LDA on r2SCAN+rVV10 geometries gives a slab model of the orthorhombic Pca21 HfO2 (111) surface (free-standing, 3 cation layers) (polar axis c, 1×2 cell, with 1 × (O²⁻ added on the positive face and O²⁻ taken off on the negative face) per 90 Å² cell) (remark: not checked against measurements) a formation energy per surface charge pair, referenced to the bare film (negative values are favorable) of -0.212 eV and a vacuum level step across the film (positive-polarization side minus negative-polarization side) of 0.16 eV.